Task: estimate the detailed balance with unit sticking on rev-vdW-DF2 result for SiH$_{4}$ adsorbed on the Co/Si termination of CoSi(100) (remark: this method missed its lab check on binding energies).
Answer: log10 of the desorption rate constant in s⁻¹ (200 °C) 4.8, log10 of the desorption rate constant in s⁻¹ (300 °C) 6.7 and log10 of the desorption rate constant in s⁻¹ (400 °C) 8.0

Task: estimate the detailed balance with unit sticking on rev-vdW-DF2 result for atomic Cl adsorbed on Si/Ti-terminated C54-TiSi2(131) (axes a < b < c) (remark: this method missed its lab check on binding energies).
Answer: log10 of the desorption rate constant in s⁻¹ (200 °C) -31.3, log10 of the desorption rate constant in s⁻¹ (300 °C) -23.4 and log10 of the desorption rate constant in s⁻¹ (400 °C) -17.9

Task: estimate the detailed balance with unit sticking on r2SCAN+rVV10//rev-vdW-DF2 result for CH$_{3}$C(CH$_{2}$)CH$_{3}$(ads) on Mo(110) (remark: the same calculation in rev-vdW-DF2 missed its lab check on binding energies).
Answer: log10 of the desorption rate constant in s⁻¹ (200 °C) -1.8, log10 of the desorption rate constant in s⁻¹ (300 °C) 1.6 and log10 of the desorption rate constant in s⁻¹ (400 °C) 3.9

Q: What does detailed balance with unit sticking on r2SCAN+rVV10//rev-vdW-DF2 give for AlH(CH$_{3}$)$_{2}$ adsorbed on the Al/Co termination of CoAl(110) (remark: the same calculation in rev-vdW-DF2 missed its lab check on binding energies; some starts fell apart, so it may be short-lived; the slab's lower magnetic state isn't used)?
A: The log10 of the desorption rate constant in s⁻¹ (200 °C) is -12.9, the log10 of the desorption rate constant in s⁻¹ (300 °C) is -7.7 and the log10 of the desorption rate constant in s⁻¹ (400 °C) is -4.2.

Q: What does detailed balance with unit sticking on rev-vdW-DF2 give for SiCl$_{3}$CH$_{2}$CHCH$_{2}$ adsorbed on the Co/Si termination of CoSi$_{2}$(110) (remark: this method missed its lab check on binding energies)?
A: The log10 of the desorption rate constant in s⁻¹ (200 °C) is 5.2, the log10 of the desorption rate constant in s⁻¹ (300 °C) is 7.6 and the log10 of the desorption rate constant in s⁻¹ (400 °C) is 9.3.

Q: What does detailed balance with unit sticking on optB88-vdW//rev-vdW-DF2 give for CH$_{3}$CH$_{2}$OH(ads) on Ru(0001) (remark: the same calculation in rev-vdW-DF2 missed its lab check on binding energies)?
A: The log10 of the desorption rate constant in s⁻¹ (200 °C) is 7.5, the log10 of the desorption rate constant in s⁻¹ (300 °C) is 9.0 and the log10 of the desorption rate constant in s⁻¹ (400 °C) is 10.0.

Task: estimate the detailed balance with unit sticking on optB88-vdW//rev-vdW-DF2 result for adsorbed SiBr$_{3}$Cl on Si-terminated NbSi$_{2}$(10-12) (remark: the same calculation in rev-vdW-DF2 missed its lab check on binding energies).
Answer: log10 of the desorption rate constant in s⁻¹ (200 °C) 11.0, log10 of the desorption rate constant in s⁻¹ (300 °C) 12.0 and log10 of the desorption rate constant in s⁻¹ (400 °C) 12.6

Q: What does detailed balance with unit sticking on RPBE//rev-vdW-DF2 give for atomic Cl adsorbed on Ni/Si-terminated NiSi(010) (axes b < a < c) (remark: the same calculation in rev-vdW-DF2 missed its lab check on binding energies)?
A: The log10 of the desorption rate constant in s⁻¹ (200 °C) is -19.3, the log10 of the desorption rate constant in s⁻¹ (300 °C) is -13.5 and the log10 of the desorption rate constant in s⁻¹ (400 °C) is -9.4.